{"formula": "substrate-free ZrO₂ film with a thickness of 4 cation layers, cut parallel to the (010) plane of the polar Pca21 crystal", "case": "polar axis ∥ c, adsorbate-free", "xc": "r2SCAN+rVV10", "remark": "not checked against measurements; the k-mesh can miss a band edge", "IP (average of both sides) [eV]": 7.39, "depth of the conduction band minimum below the vacuum level, averaged over both faces [eV]": 3.28, "calculated bandgap energy (counting any surface states) [eV]": 4.11}
{"formula": "t-Hf₀.₅Zr₀.₅O₂ (001) slab in vacuum (P42/nmc, 6 cation layers)", "case": "indices based on a 3.6 × 3.6 × 5.2 Å unit cell, alternating Hf/Zr layers, 1 substitution(s) of 2 F for one O per 26 Å² on each side", "xc": "one-shot HSE06 on r2SCAN+rVV10 orbitals and geometries", "remark": "not checked against measurements; the film left that phase as it relaxed, and what it became depends on the search; the k-mesh can miss a band edge", "IP (average of both sides) [eV]": 8.94, "depth of the conduction band minimum below the vacuum level, averaged over both faces [eV]": 3.12, "calculated bandgap energy (counting any surface states) [eV]": 5.82}